First-principles data

r²SCAN+rVV10 predicts that rock-salt MnTe in Fm-3m has a net spin moment of 0.0 μ_B/atom.

Slack's formula on r²SCAN+rVV10's elastic constants predicts that TlAlSi<sub>2</sub>S<sub>6</sub> in I4/mcm, #140 has a Slack-model lattice thermal conductivity κ<sub>L</sub> at 300 K of 0.8 W m-1 K-1.